Formula, Case, Functional, Enthalpy relative to the P6/mmm phase [meV atom⁻¹]
fcc Ti, at 2 GPa, PET-MAD-S 1.6 (machine-learned potential), 92.34